First-principles data

Within DFT-PBE, CsCl-type DyAl is found to have an average DOS within approximately ±0.2 eV of the Fermi level of 7.428 states/eV per atom, a mean carrier speed at the Fermi energy of 0.414 10⁵ m/s, a spin polarization near EF of -94.83 % and a largest on-site spin moment of 4.760 μB.